Within DFT (r2SCAN), a Zn atom (bonded to 3 O; 2.54 Å from the defect) at interstitial H (charge -1; as a hydroxyl; nearest metals Zn at 2.4 Å, In at 2.5 Å, Zn at 2.5 Å, Zn at 2.9 Å and Ga at 3.1 Å) in underdense amorphous InGaZnO4 of density 4.75 g/cm³ (remark: such values missed their lab check; a learned potential made the glass; metals trap two of the electrons, and in HSE06 such forms are almost never as stable as charge +1) is found to have a nuclear quadrupole coupling constant C_Q of ⁶⁷Zn of -49.5 MHz and a quadrupole asymmetry parameter η of 0.71.

A Zn atom (bonded to 4 O; 3.36 Å from the defect) at an O vacancy (charge +2; the missing O was bonded to 2 In and 2 Zn; nearest metals Zn at 2.0 Å, Zn at 2.4 Å, In at 2.4 Å, In at 2.7 Å and Zn at 3.0 Å) in In-Ga-Zn oxide (amorphous, 5:1:6 metal atomic ratio) was studied in LAK on r²SCAN geometries (remark: such values missed their lab check; a learned potential made the glass), where its nuclear quadrupole coupling constant C_Q of ⁶⁷Zn equals 22.3 MHz.